Relaxed structures from a DFT study of Fe on Si's site in SiC (P63mc)

They can include metastable forms and reference structures, such as a clean host or a free molecule. Learned potentials proposed many of the starting structures, and made any amorphous part.

A periodic cell (C80FeSi79, charge -2, net moment 4 μB), relaxed in HSE06:
160
Lattice="-6.1558 10.6622 0 7.6948 -2.6655 -10.0772 -12.3116 -5.3311 0" pbc="T T T"
Si -4.593 2.674 -10.073
Si -1.553 2.674 -10.065
Si -3.073 5.304 -10.073
C -6.156 -5.331 -8.19
C -3.077 -5.331 -8.191
C -7.694 -2.667 -8.19
C -4.616 -2.663 -8.191
C -1.539 -2.665 -8.19
C 1.54 -2.665 -8.187
C 4.616 -2.667 -8.194
C -9.235 0 -8.188
C -6.162 0.001 -8.196
C -3.075 0.004 -8.197
C 0.002 0 -8.186
C 3.074 0.001 -8.195
C -10.774 2.666 -8.189
C -7.698 2.662 -8.193
C -4.633 2.656 -8.167
C -1.52 2.657 -8.161
C 1.542 2.664 -8.186
C -6.152 5.331 -8.196
C -3.077 5.348 -8.166
C 0 5.331 -8.189
Si 0 -3.557 -7.558
Si -7.693 -0.889 -7.557
Si -4.616 -0.878 -7.566
Si -1.541 -0.887 -7.559
Si 1.537 -0.89 -7.558
Si 4.611 -0.892 -7.564
Si -9.234 1.779 -7.556
Si -3.078 1.782 -7.557
Si 3.08 1.776 -7.556
Si -7.688 4.44 -7.562
Si -4.613 4.44 -7.558
Si -1.542 4.441 -7.556
Si 1.537 4.442 -7.558
Si -0.002 7.108 -7.558
Si -4.616 -6.218 -7.548
Si -6.153 -3.553 -7.55
Si -3.078 -3.554 -7.55
Si -6.159 1.776 -7.55
Si 0.004 1.775 -7.546
Si -3.078 7.109 -7.548
C -7.71 -6.226 -5.689
C -9.233 -3.555 -5.662
C -6.156 -3.553 -5.666
C -3.079 -3.554 -5.664
C -10.772 -0.889 -5.661
C -7.696 -0.889 -5.663
C -4.618 -0.871 -5.69
C -1.542 -0.888 -5.663
C 1.533 -0.89 -5.663
C -12.313 1.779 -5.662
C -9.235 1.778 -5.662
C -6.161 1.775 -5.658
C -3.075 1.78 -5.66
C 0.006 1.774 -5.651
C -10.773 4.445 -5.663
C -7.684 4.437 -5.684
C -4.614 4.442 -5.66
C -1.535 4.445 -5.657
C -6.157 7.107 -5.663
C -3.081 7.111 -5.655
Si -6.17 -5.337 -5.021
Si -10.768 -2.667 -5.034
Si -7.687 -2.67 -5.032
Si -1.547 -2.67 -5.033
Si -4.617 -2.65 -5.022
Si -12.31 0.004 -5.036
Si -9.231 0.002 -5.036
Si -6.153 0 -5.034
Si -3.084 0.002 -5.037
Si -0.004 -0.003 -5.034
Si 3.077 -0.004 -5.037
Si -13.854 2.671 -5.034
Si -10.773 2.676 -5.032
Si -7.694 2.67 -5.033
Si -4.619 2.664 -5.04
Si -1.537 2.667 -5.037
Si -9.224 5.328 -5.012
Si -6.156 5.327 -5.036
Si -3.078 5.331 -5.037
Si -4.621 7.995 -5.036
C -4.622 -2.524 -3.206
C -12.443 5.265 -3.204
C -9.108 5.263 -3.191
C -9.267 -5.329 -3.149
C -10.773 -2.664 -3.146
C -7.697 -2.666 -3.149
C -12.306 0.003 -3.148
C -9.235 0 -3.148
C -6.17 0.014 -3.147
C -3.067 0.021 -3.149
C -0.011 0 -3.146
C -13.862 2.644 -3.148
C -7.687 2.648 -3.146
C -10.773 2.67 -3.148
C -4.615 2.664 -3.149
C -1.532 2.673 -3.147
C -6.125 5.333 -3.147
C -3.07 5.325 -3.147
C -7.697 7.996 -3.149
C -4.621 7.996 -3.148
Si -7.693 -4.462 -2.532
Si -10.784 -4.445 -2.52
Si -12.307 -1.771 -2.519
Si -9.225 -1.779 -2.52
Si -6.134 -1.776 -2.532
Si -3.103 -1.78 -2.534
Si -13.851 0.885 -2.521
Si -10.769 0.901 -2.521
Si -7.691 0.891 -2.521
Si -4.62 0.884 -2.525
Si -1.543 0.895 -2.52
Si -15.391 3.555 -2.525
Si -12.324 3.577 -2.533
Si -9.22 3.574 -2.53
Si -6.158 3.555 -2.525
Si -3.078 3.552 -2.521
Fe -10.776 6.221 -2.514
Si -7.699 6.201 -2.53
Si -4.608 6.216 -2.521
Si -6.167 8.88 -2.52
C -10.775 -4.443 -0.624
C -12.31 -1.776 -0.624
C -9.232 -1.777 -0.624
C -6.15 -1.779 -0.626
C -13.85 0.887 -0.624
C -10.771 0.89 -0.625
C -7.693 0.887 -0.622
C -4.617 0.888 -0.626
C -1.54 0.89 -0.623
C -15.391 3.554 -0.628
C -12.314 3.555 -0.628
C -9.228 3.555 -0.624
C -6.155 3.554 -0.626
C -3.078 3.553 -0.624
C -13.849 6.215 -0.626
C -7.69 6.216 -0.622
C -4.613 6.219 -0.623
C -9.235 8.884 -0.628
C -6.157 8.885 -0.623
C -10.764 6.214 -0.466
Si -10.77 -2.665 0
Si -7.683 -2.671 -0.012
Si -15.388 0 0
Si -12.308 0.003 0
Si -9.232 0 -0.002
Si -6.154 -0.01 -0.004
Si -3.08 -0.01 -0.007
Si -0.001 -0.001 -0.001
Si -13.846 2.672 -0.008
Si -10.77 2.678 -0.013
Si -7.7 2.668 -0.004
Si -4.62 2.664 -0.005
Si -1.538 2.665 0.001
Si -15.382 5.332 -0.006
Si -6.161 5.333 -0.003
Si -7.703 7.991 -0.01
Si -4.617 7.998 -0.003

A periodic cell (C80FeSi79, charge -1, net moment 5 μB), relaxed in HSE06:
160
Lattice="-6.1558 10.6622 0 7.6948 -2.6655 -10.0772 -12.3116 -5.3311 0" pbc="T T T"
Si -4.611 2.669 -10.069
Si -1.545 2.67 -10.068
Si -3.078 5.324 -10.069
C -6.156 -5.33 -8.19
C -3.077 -5.331 -8.19
C -7.694 -2.666 -8.189
C -4.616 -2.664 -8.19
C -1.539 -2.665 -8.19
C 1.539 -2.664 -8.188
C 4.616 -2.666 -8.191
C -9.234 0 -8.188
C -6.16 0 -8.192
C -3.076 0.003 -8.194
C 0.001 0 -8.187
C 3.075 0.001 -8.192
C -10.774 2.666 -8.189
C -7.697 2.662 -8.192
C -4.627 2.659 -8.173
C -1.528 2.661 -8.172
C 1.541 2.665 -8.187
C -6.153 5.331 -8.194
C -3.077 5.343 -8.172
C 0 5.331 -8.189
Si -4.617 -6.219 -7.554
Si -6.154 -3.553 -7.554
Si -3.078 -3.554 -7.555
Si 0 -3.555 -7.559
Si -7.694 -0.889 -7.557
Si -4.617 -0.882 -7.564
Si -1.54 -0.887 -7.558
Si 1.537 -0.889 -7.558
Si 4.613 -0.89 -7.563
Si -9.235 1.778 -7.557
Si -6.159 1.775 -7.552
Si -3.078 1.78 -7.556
Si 3.079 1.776 -7.557
Si -7.69 4.44 -7.564
Si -4.615 4.441 -7.557
Si -1.54 4.442 -7.555
Si 1.538 4.442 -7.558
Si -3.078 7.111 -7.551
Si -0.002 7.108 -7.558
Si 0.003 1.776 -7.55
C -7.705 -6.225 -5.679
C -9.233 -3.555 -5.662
C -6.155 -3.554 -5.664
C -3.078 -3.554 -5.665
C -10.772 -0.889 -5.662
C -7.695 -0.889 -5.662
C -4.617 -0.877 -5.68
C -1.541 -0.888 -5.663
C 1.535 -0.889 -5.663
C -12.313 1.778 -5.662
C -9.235 1.777 -5.662
C -6.159 1.775 -5.66
C -3.076 1.78 -5.661
C 0.004 1.776 -5.656
C -10.773 4.443 -5.664
C -7.685 4.437 -5.68
C -4.615 4.442 -5.661
C -1.536 4.444 -5.659
C -6.157 7.107 -5.663
C -3.08 7.11 -5.658
Si -6.166 -5.336 -5.034
Si -10.77 -2.666 -5.036
Si -7.691 -2.668 -5.035
Si -4.616 -2.654 -5.034
Si -1.543 -2.668 -5.036
Si -12.31 0.002 -5.037
Si -9.232 0.001 -5.037
Si -6.154 0 -5.037
Si -3.08 0.002 -5.038
Si -0.003 -0.002 -5.036
Si 3.076 -0.003 -5.038
Si -10.773 2.671 -5.035
Si -7.694 2.667 -5.037
Si -4.618 2.665 -5.039
Si -1.537 2.667 -5.038
Si -9.224 5.327 -5.034
Si -6.155 5.329 -5.038
Si -3.078 5.331 -5.038
Si -4.62 7.996 -5.037
Si -1.542 7.998 -5.037
C -4.616 -2.556 -3.189
C -12.409 5.275 -3.188
C -9.138 5.278 -3.188
C -9.256 -5.331 -3.15
C -10.773 -2.665 -3.148
C -7.695 -2.666 -3.149
C -12.308 0.001 -3.149
C -9.234 0 -3.149
C -6.164 0.01 -3.149
C -3.069 0.017 -3.149
C -0.007 0 -3.148
C -13.86 2.648 -3.148
C -10.773 2.667 -3.149
C -7.689 2.654 -3.149
C -4.616 2.665 -3.15
C -1.534 2.672 -3.148
C -6.136 5.332 -3.149
C -3.074 5.326 -3.149
C -7.695 7.997 -3.149
C -4.62 7.996 -3.149
Si -7.699 -4.454 -2.526
Si -10.781 -4.444 -2.52
Si -12.309 -1.773 -2.519
Si -9.229 -1.778 -2.52
Si -6.146 -1.772 -2.525
Si -3.086 -1.769 -2.526
Si -13.852 0.883 -2.52
Si -10.771 0.894 -2.52
Si -7.693 0.89 -2.52
Si -4.618 0.887 -2.522
Si -1.54 0.895 -2.519
Si -15.392 3.553 -2.522
Si -12.323 3.557 -2.525
Si -9.224 3.561 -2.526
Si -6.156 3.554 -2.522
Si -3.078 3.552 -2.52
Fe -10.774 6.219 -2.517
Si -7.692 6.209 -2.526
Si -4.61 6.218 -2.52
Si -6.161 8.883 -2.519
C -10.775 -4.442 -0.624
C -12.311 -1.776 -0.624
C -9.233 -1.777 -0.624
C -6.154 -1.775 -0.625
C -13.851 0.887 -0.624
C -10.772 0.889 -0.624
C -7.695 0.889 -0.623
C -4.617 0.889 -0.625
C -1.539 0.89 -0.623
C -15.391 3.553 -0.627
C -12.315 3.554 -0.625
C -9.231 3.556 -0.625
C -6.156 3.555 -0.625
C -3.078 3.554 -0.624
C -13.853 6.217 -0.625
C -7.693 6.218 -0.623
C -4.615 6.219 -0.623
C -9.235 8.887 -0.625
C -6.156 8.885 -0.623
C -10.773 6.22 -0.511
Si -10.771 -2.665 -0.001
Si -7.689 -2.668 -0.007
Si -12.31 0.002 0
Si -9.233 0.001 -0.002
Si -6.156 -0.003 -0.002
Si -3.079 -0.004 -0.003
Si -0.001 0 -0.001
Si -13.85 2.668 -0.004
Si -10.772 2.672 -0.007
Si -7.698 2.668 -0.002
Si -4.619 2.665 -0.003
Si -1.538 2.666 0
Si -15.388 5.331 -0.004
Si -6.158 5.332 -0.002
Si -3.077 5.331 0
Si -7.699 7.994 -0.005
Si -4.617 7.997 -0.002

A periodic cell (C80FeSi79, net moment 4 μB), relaxed in HSE06:
160
Lattice="-6.1558 10.6622 0 7.6948 -2.6655 -10.0772 -12.3116 -5.3311 0" pbc="T T T"
Si 4.616 -2.669 -10.076
Si -3.078 5.324 -10.076
C -6.155 -5.329 -8.188
C -3.08 -5.325 -8.188
C -7.689 -2.665 -8.188
C -4.614 -2.66 -8.189
C -1.539 -2.662 -8.189
C 1.541 -2.67 -8.188
C 4.614 -2.669 -8.187
C -3.075 -0.076 -8.234
C -9.237 0.001 -8.189
C -6.167 0.003 -8.19
C 0.013 -0.001 -8.188
C 3.083 -0.002 -8.188
C -10.781 2.667 -8.188
C -7.719 2.667 -8.189
C -4.705 2.682 -8.229
C -1.452 2.676 -8.23
C 1.562 2.664 -8.188
C -6.162 5.334 -8.19
C -3.079 5.32 -8.186
C 0.003 5.33 -8.188
Si -4.618 -6.218 -7.558
Si -6.156 -3.553 -7.556
Si 0.003 -3.554 -7.555
Si -3.078 -3.549 -7.555
Si -7.701 -0.889 -7.558
Si 1.548 -0.893 -7.557
Si 4.618 -0.891 -7.557
Si -9.245 1.778 -7.558
Si -6.179 1.782 -7.558
Fe -3.079 1.789 -7.553
Si 0.024 1.778 -7.557
Si 3.089 1.775 -7.557
Si -7.7 4.442 -7.558
Si -4.622 4.435 -7.555
Si -1.537 4.433 -7.555
Si 1.542 4.439 -7.557
Si -3.078 7.1 -7.557
Si -0.003 7.107 -7.557
Si -4.643 -0.882 -7.542
Si -1.511 -0.884 -7.543
C -7.695 -6.222 -5.663
C -9.23 -3.555 -5.662
C -6.155 -3.553 -5.663
C -3.078 -3.551 -5.662
C -10.772 -0.89 -5.662
C -7.696 -0.888 -5.664
C -4.618 -0.886 -5.656
C -1.537 -0.887 -5.657
C 1.54 -0.891 -5.663
C -12.313 1.775 -5.663
C -9.237 1.777 -5.663
C -6.163 1.777 -5.662
C 0.007 1.776 -5.661
C -10.773 4.443 -5.664
C -7.697 4.443 -5.663
C -4.619 4.437 -5.662
C -1.538 4.436 -5.661
C -6.156 7.107 -5.662
C -3.079 7.103 -5.663
C -3.079 1.772 -5.574
Si -6.157 -5.331 -5.041
Si -10.77 -2.666 -5.037
Si -7.694 -2.664 -5.04
Si -4.617 -2.665 -5.036
Si -1.538 -2.665 -5.037
Si -9.235 0.001 -5.041
Si -6.159 0.003 -5.036
Si -3.078 0 -5.021
Si 0.004 0.002 -5.036
Si 3.078 -0.001 -5.041
Si -10.775 2.666 -5.042
Si -7.698 2.666 -5.04
Si -4.621 2.659 -5.029
Si -1.535 2.658 -5.029
Si -9.234 5.332 -5.041
Si -6.155 5.328 -5.04
Si -3.078 5.324 -5.04
Si -0.001 5.328 -5.041
Si -4.616 7.994 -5.039
Si -1.541 7.994 -5.041
C -9.237 -5.332 -3.153
C -7.695 -2.662 -3.153
C -12.312 0 -3.151
C -9.233 0.001 -3.151
C -13.854 2.664 -3.153
C -10.774 2.667 -3.153
C -7.695 2.666 -3.151
C -12.314 5.333 -3.153
C -9.233 5.333 -3.153
C -6.154 5.33 -3.153
C -3.078 5.329 -3.15
C -7.694 7.998 -3.151
C -4.617 7.996 -3.15
C -10.771 -2.664 -3.148
C -4.617 -2.667 -3.148
C -6.156 0 -3.147
C -3.078 -0.01 -3.134
C 0 0 -3.148
C -4.624 2.667 -3.137
C -1.531 2.668 -3.137
Si -10.773 -4.441 -2.519
Si -7.7 -4.44 -2.526
Si -12.309 -1.775 -2.514
Si -9.233 -1.775 -2.519
Si -6.156 -1.778 -2.518
Si -3.078 -1.782 -2.511
Si -13.852 0.888 -2.521
Si -10.773 0.889 -2.528
Si -7.694 0.89 -2.519
Si -4.617 0.888 -2.514
Si -1.539 0.888 -2.514
Si -15.391 3.555 -2.521
Si -12.317 3.555 -2.528
Si -9.231 3.555 -2.527
Si -6.158 3.555 -2.515
Si -3.078 3.552 -2.517
Si -10.774 6.219 -2.52
Si -7.69 6.221 -2.526
Si -4.616 6.218 -2.52
Si -6.156 8.885 -2.519
C -10.777 -4.439 -0.624
C -12.31 -1.773 -0.619
C -9.234 -1.773 -0.623
C -6.155 -1.779 -0.623
C -13.851 0.89 -0.625
C -10.772 0.887 -0.632
C -7.693 0.889 -0.624
C -4.617 0.887 -0.62
C -1.54 0.888 -0.62
C -15.391 3.556 -0.625
C -12.318 3.556 -0.635
C -9.228 3.555 -0.635
C -6.156 3.555 -0.62
C -3.078 3.554 -0.622
C -13.861 6.225 -0.64
C -10.773 6.216 -0.626
C -7.685 6.223 -0.639
C -4.614 6.22 -0.625
C -9.234 8.88 -0.618
C -6.156 8.886 -0.624
Si -10.773 -2.663 0.001
Si -7.696 -2.666 -0.003
Si -12.312 0.005 -0.002
Si -9.232 0.004 -0.003
Si -6.155 -0.003 0
Si -0.002 0.001 0.001
Si -13.853 2.667 -0.003
Si -10.773 2.677 -0.039
Si -7.692 2.665 -0.001
Si -4.616 2.665 0
Si -1.539 2.667 0
Si -15.394 5.334 -0.002
Si -12.323 5.334 -0.012
Si -9.223 5.332 -0.013
Si -6.152 5.332 0
Si -3.077 5.331 -0.001
Si -7.693 7.993 -0.001
Si -4.618 7.997 -0.001

A periodic cell (C80FeSi79, charge +1, net moment 3 μB), relaxed in HSE06:
160
Lattice="-6.1558 10.6622 0 7.6948 -2.6655 -10.0772 -12.3116 -5.3311 0" pbc="T T T"
C -6.157 -5.369 -8.239
C -3.073 -5.334 -8.189
C -1.547 -2.664 -8.189
C 1.534 -2.666 -8.189
C 4.621 -2.659 -8.19
C -7.728 -2.647 -8.239
C -4.584 -2.646 -8.235
C -9.233 -0.005 -8.191
C -6.156 0.006 -8.19
C -3.081 -0.007 -8.189
C -0.004 -0.002 -8.188
C 3.071 -0.003 -8.191
C -10.776 2.668 -8.191
C -7.694 2.666 -8.189
C -4.615 2.667 -8.188
C -1.536 2.663 -8.189
C 1.546 2.667 -8.191
C -6.155 5.331 -8.188
C -3.075 5.334 -8.188
C 0.003 5.332 -8.188
Si -0.001 -3.559 -7.554
Si -1.542 -0.89 -7.552
Si 1.529 -0.894 -7.556
Si -9.228 1.78 -7.553
Si -6.154 1.786 -7.555
Si -3.079 1.78 -7.555
Si -0.001 1.773 -7.555
Si -7.687 4.439 -7.555
Si -4.615 4.445 -7.557
Si -1.538 4.443 -7.558
Si 1.539 4.442 -7.554
Si -3.082 7.109 -7.555
Si 0 7.108 -7.554
Si -4.592 -6.22 -7.54
Fe -6.157 -3.554 -7.535
Si -3.065 -3.577 -7.538
Si -7.682 -0.866 -7.541
Si -4.63 -0.866 -7.539
Si 4.59 -0.888 -7.541
Si 3.065 1.755 -7.542
C -7.695 -6.217 -5.659
C -9.232 -3.555 -5.659
C -3.077 -3.555 -5.655
C -10.771 -0.889 -5.663
C -7.694 -0.888 -5.658
C -4.618 -0.888 -5.656
C -1.539 -0.889 -5.66
C 1.54 -0.888 -5.663
C -12.312 1.778 -5.663
C -9.234 1.777 -5.662
C -6.157 1.776 -5.663
C -3.079 1.777 -5.664
C 0.001 1.776 -5.664
C -10.772 4.443 -5.657
C -7.696 4.442 -5.662
C -4.618 4.443 -5.664
C -1.539 4.443 -5.665
C -6.156 7.108 -5.662
C -3.078 7.11 -5.664
C -6.152 -3.552 -5.594
Si -6.155 -5.34 -5.022
Si -7.702 -2.661 -5.022
Si -4.607 -2.66 -5.019
Si -1.535 -2.664 -5.033
Si -9.237 0.001 -5.037
Si -6.156 0.003 -5.03
Si -3.075 0.002 -5.036
Si 0.001 0 -5.039
Si 3.075 -0.001 -5.031
Si -10.773 2.663 -5.036
Si -7.695 2.666 -5.036
Si -4.618 2.666 -5.041
Si -1.539 2.666 -5.045
Si 1.537 2.666 -5.039
Si -9.231 5.33 -5.029
Si -6.156 5.33 -5.039
Si -3.079 5.331 -5.045
Si -0.001 5.331 -5.044
Si -4.617 7.997 -5.04
Si -1.54 7.995 -5.039
C -10.771 -2.667 -3.153
C -12.311 0.001 -3.156
C 0.002 0 -3.151
C -13.851 2.668 -3.153
C -4.62 2.664 -3.154
C -1.539 2.665 -3.156
C -6.158 5.33 -3.151
C -3.079 5.332 -3.156
C -4.617 7.998 -3.152
C -9.233 -5.331 -3.147
C -7.699 -2.663 -3.139
C -4.611 -2.662 -3.136
C -9.233 -0.001 -3.15
C -6.157 0 -3.146
C -3.079 0 -3.149
C -10.773 2.666 -3.15
C -7.696 2.665 -3.148
C -12.311 5.326 -3.138
C -9.233 5.331 -3.145
C -7.694 7.997 -3.146
Si -10.773 -4.443 -2.52
Si -7.695 -4.443 -2.514
Si -12.31 -1.779 -2.535
Si -9.237 -1.775 -2.515
Si -6.155 -1.776 -2.513
Si -3.073 -1.775 -2.512
Si -13.852 0.891 -2.535
Si -10.771 0.889 -2.528
Si -7.696 0.889 -2.517
Si -4.617 0.889 -2.52
Si -1.538 0.887 -2.53
Si -15.39 3.554 -2.52
Si -12.312 3.551 -2.515
Si -9.234 3.553 -2.517
Si -6.157 3.554 -2.521
Si -3.082 3.552 -2.537
Si -10.771 6.22 -2.513
Si -7.694 6.22 -2.517
Si -4.62 6.221 -2.531
Si -6.155 8.885 -2.519
C -10.772 -4.442 -0.624
C -12.309 -1.78 -0.64
C -9.236 -1.777 -0.621
C -6.156 -1.777 -0.621
C -13.852 0.893 -0.64
C -10.771 0.89 -0.632
C -7.698 0.887 -0.622
C -4.618 0.888 -0.624
C -1.539 0.885 -0.633
C -15.389 3.554 -0.625
C -12.312 3.553 -0.621
C -9.236 3.553 -0.622
C -6.158 3.553 -0.625
C -3.083 3.551 -0.641
C -13.851 6.22 -0.621
C -10.772 6.22 -0.62
C -7.694 6.22 -0.622
C -4.621 6.222 -0.634
C -9.231 8.888 -0.619
C -6.154 8.886 -0.622
Si -10.771 -2.667 -0.006
Si -7.694 -2.666 0
Si -12.318 -0.003 -0.047
Si -9.236 -0.002 -0.003
Si -6.158 -0.001 -0.001
Si -3.079 0.002 -0.004
Si 0.002 0.002 -0.006
Si -13.851 2.669 -0.006
Si -10.775 2.665 -0.003
Si -7.698 2.664 -0.001
Si -4.622 2.663 -0.008
Si -1.54 2.67 -0.048
Si -15.388 5.332 -0.002
Si -12.311 5.332 0
Si -9.234 5.331 0
Si -6.156 5.329 -0.006
Si -3.075 5.328 -0.049
Si -10.772 7.998 0
Si -7.693 7.997 0.001
Si -4.615 7.997 -0.006

A periodic cell (C80FeSi79, charge +1, net moment 3 μB), relaxed in HSE06:
160
Lattice="-6.1558 10.6622 0 7.6948 -2.6655 -10.0772 -12.3116 -5.3311 0" pbc="T T T"
C -6.152 -5.329 -8.189
C -3.075 -5.331 -8.188
C -7.699 -2.667 -8.189
C -4.613 -2.66 -8.191
C -1.542 -2.663 -8.191
C 1.539 -2.666 -8.189
C 4.619 -2.665 -8.189
C -9.238 -0.003 -8.189
C -6.163 -0.004 -8.192
C -3.079 -0.039 -8.239
C 0.005 -0.004 -8.189
C 3.079 -0.001 -8.188
C -10.77 2.663 -8.189
C -7.688 2.666 -8.192
C -4.65 2.683 -8.24
C -1.506 2.684 -8.235
C 1.531 2.666 -8.189
C -6.155 5.326 -8.192
C -3.078 5.336 -8.19
C -0.003 5.323 -8.19
Si -4.616 -6.22 -7.558
Si -6.16 -3.554 -7.556
Si -3.078 -3.555 -7.555
Si 0.006 -3.552 -7.553
Si -7.705 -0.894 -7.556
Si 1.547 -0.893 -7.555
Si 4.619 -0.887 -7.558
Si -9.235 1.772 -7.556
Si 3.077 1.772 -7.554
Si -7.694 4.441 -7.555
Si 1.536 4.441 -7.553
Si -3.076 7.117 -7.556
Si -0.001 7.11 -7.555
Si -4.643 -0.889 -7.542
Si -1.514 -0.889 -7.54
Si -6.169 1.754 -7.543
Fe -3.08 1.776 -7.536
Si 0.013 1.754 -7.538
Si -4.604 4.464 -7.541
Si -1.552 4.465 -7.539
C -7.695 -6.22 -5.665
C -9.234 -3.555 -5.662
C -6.156 -3.553 -5.665
C -3.078 -3.553 -5.664
C -10.773 -0.89 -5.661
C -7.694 -0.889 -5.663
C -4.617 -0.887 -5.659
C -1.538 -0.888 -5.658
C 1.538 -0.89 -5.662
C -12.312 1.776 -5.664
C -9.232 1.775 -5.664
C -6.154 1.775 -5.66
C 0.001 1.775 -5.656
C -10.772 4.442 -5.666
C -7.693 4.441 -5.664
C -4.616 4.442 -5.659
C -1.54 4.442 -5.657
C -6.156 7.107 -5.663
C -3.079 7.106 -5.663
C -3.074 1.777 -5.595
Si -6.156 -5.332 -5.045
Si -10.768 -2.665 -5.034
Si -7.695 -2.666 -5.04
Si -4.617 -2.668 -5.039
Si -1.539 -2.669 -5.037
Si -12.309 0.002 -5.036
Si -9.233 -0.001 -5.039
Si -6.158 -0.002 -5.032
Si -3.077 -0.01 -5.022
Si 0.003 -0.002 -5.029
Si 3.078 -0.001 -5.04
Si -10.773 2.665 -5.045
Si -7.697 2.665 -5.039
Si -4.624 2.669 -5.023
Si -1.529 2.67 -5.019
Si -9.234 5.33 -5.044
Si -6.158 5.331 -5.037
Si -3.078 5.334 -5.03
Si -4.617 7.996 -5.036
Si -1.54 7.996 -5.042
C -9.235 -5.333 -3.152
C -7.694 -2.665 -3.152
C -4.617 -2.664 -3.153
C -9.232 -0.001 -3.151
C -13.854 2.663 -3.155
C -10.773 2.664 -3.157
C -7.693 2.664 -3.153
C -12.313 5.331 -3.157
C -9.233 5.331 -3.156
C -6.155 5.33 -3.15
C -7.695 7.997 -3.15
C -10.771 -2.666 -3.147
C -12.312 -0.001 -3.15
C -6.155 -0.001 -3.147
C -3.077 -0.006 -3.139
C 0 -0.001 -3.145
C -4.621 2.667 -3.139
C -1.533 2.668 -3.137
C -3.079 5.33 -3.146
C -4.618 7.995 -3.149
Si -10.772 -4.443 -2.517
Si -7.697 -4.442 -2.531
Si -12.307 -1.775 -2.512
Si -9.232 -1.778 -2.52
Si -6.156 -1.778 -2.521
Si -3.078 -1.781 -2.516
Si -13.851 0.888 -2.52
Si -10.772 0.886 -2.53
Si -7.695 0.888 -2.52
Si -4.617 0.887 -2.514
Si -1.537 0.888 -2.513
Si -15.391 3.553 -2.522
Si -12.316 3.551 -2.537
Si -9.232 3.552 -2.536
Si -6.159 3.555 -2.516
Si -3.077 3.554 -2.514
Si -10.774 6.222 -2.536
Si -7.693 6.22 -2.529
Si -4.618 6.219 -2.518
Si -6.156 8.884 -2.517
C -10.772 -4.443 -0.622
C -12.309 -1.775 -0.619
C -9.232 -1.777 -0.623
C -6.155 -1.778 -0.625
C -13.852 0.888 -0.624
C -10.772 0.884 -0.634
C -7.694 0.888 -0.625
C -4.617 0.888 -0.622
C -1.538 0.888 -0.621
C -15.391 3.552 -0.625
C -12.317 3.551 -0.642
C -9.231 3.551 -0.64
C -6.158 3.554 -0.622
C -3.078 3.553 -0.621
C -13.855 6.221 -0.635
C -10.774 6.223 -0.641
C -7.693 6.22 -0.632
C -4.62 6.218 -0.623
C -9.234 8.883 -0.622
C -6.158 8.883 -0.623
Si -10.771 -2.666 0
Si -7.692 -2.666 -0.007
Si -12.312 0.002 -0.005
Si -9.232 0.001 -0.006
Si -6.155 0 -0.002
Si -3.077 0 -0.001
Si 0 -0.001 -0.001
Si -13.855 2.663 -0.009
Si -10.774 2.669 -0.049
Si -7.693 2.663 -0.006
Si -4.616 2.665 0
Si -1.538 2.666 0
Si -15.389 5.328 -0.006
Si -12.309 5.328 -0.049
Si -9.24 5.327 -0.047
Si -6.158 5.329 -0.004
Si -3.08 5.329 -0.001
Si -10.773 7.999 -0.007
Si -7.697 7.995 -0.004
Si -4.62 7.994 -0.001
